According to SG4, the (100) surface plane of ZrScS (P4/nmm) (3.6 Å slab) has a work function of 3.22 eV. At the PET-MAD-S 1.6 (machine-learned potential) level, the (110) surface of Hf5RuRh4 (P4/mmm) (9.3 Å film) shows a surface energy of 1.83 J m-2. At the HSE level, a nanosheet of Nb2MnS6 (C2/m) (2-layer stack) (remark: not the ground state) shows a DOS within ~0.2 eV of EF of 0.184 states/eV per atom, a spin polarization near EF of -81.77 % and a largest local spin magnetic moment μ_spin of 3.518 Bohr magnetons. At the r2SCAN+rVV10 level, an In atom occupying a Si lattice site (next to 6 Pd and 3 Sc) in Pd4HfScSi2 (Amm2) (1 of 8 replaced) shows a DOS within ~0.4 eV of EF of 0.430 states/eV per atom. At the DFT-LDA level, a Hf atom occupying an Ag lattice site (4-fold site) in Ag6SiSO8 (I41/amd) (1 of 12 replaced) (remark: doubtful) shows a net spin magnetic moment per cell of 0.001 Bohr magnetons and a largest local spin magnetic moment μ_spin of 0.000 Bohr magnetons. At the r²SCAN level, a Co atom occupying a Pt lattice site (site 2 of 2) in Fe3C-type Pt3Si (1 of 24 replaced) shows a DOS within ~0.4 eV of EF of 0.319 states/eV per atom, a spin polarization near EF of -6.60 %, a net spin magnetic moment per cell of 1.694 Bohr magnetons and a largest local spin magnetic moment μ_spin of 1.829 Bohr magnetons. According to HSE, a Ti atom occupying a Sc lattice site in ScGeTaO6 (P42nm) (1 of 4 replaced) has a calculated largest energy gap near the Fermi level of 1.993 eV, a calculated occupied-unoccupied gap of 1.871 eV, a net spin magnetic moment per cell of 1 Bohr magnetons and a largest local spin magnetic moment μ_spin of 0.676 Bohr magnetons. According to r²SCAN, the (001) surface plane of PdY2Ge (P21/m) (14.5 Å slab) has a DOS within ~0.2 eV of EF of 0.324 states/eV per atom.